Compound	Case	Functional	q$_{Bader}$(Zr, reacting atom) at the TS [e]	q$_{Bader}$(F, reacting atom) at the TS [e]	q$_{Bader}$(Si, reacting atom) at the TS [e]	q$_{Bader}$(Cl, reacting atom) at the TS [e]
β-ZrF4(100) with one added ZrF4 unit	ligand transfer F* + SiCl4 → Cl* + SiFCl3, which hands Cl to the added Zr atom (originally bonded to 6 F; already with 1 Cl in place of as many F), 1.54 nm² cell	r2SCAN+rVV10	2.74	-0.81	3.04	-0.66